First-principles data

Compound & Case & Functional & Kinetic energy of the Mg along the normal (at 62.32 fs) [eV] & Kinetic energy of the Mg along the normal (at 86.32 fs) [eV] \\
\hline
pristine (100) facet of MgO & recoil ejection of Mg from the surface, single trajectory, Mg bonded to 5 O atoms of the slab and 0.04 Å lower than the highest atom, given 12.64 eV of kinetic energy along the outward normal, 1.41 nm² supercell, T = 0 K & r2SCAN molecular dynamics & 0.79 & 0.43 \\